Computed values

We ran SevenNet-l3i5+D3(BJ) (machine-learned potential) on magnesium telluride in F-43m, No. 216 and found that its max. Γ phonon freq. (computed cell) is 252.1 cm⁻¹. We ran DFT (PBEsol) on double perovskite La2FeCoO6 in R-3, No. 148 (remark: without LO-TO splitting) and found that its top zone-centre optical mode is 602 cm⁻¹.